Sc3FeSi3 (001) surface (C2/m), outermost layer ScSi, subsurface Sc by r2SCAN meta-GGA → direction-averaged surface stress (tensile positive) 1.7 N/m
Sc2MnRh5B2 (110) surface (P4/mbm), outermost layer a half-occupied layer of Mn, subsurface ScRh2 by r2SCAN meta-GGA → outward displacement of the outermost Mn atoms relative to the slab centre -0.01 Å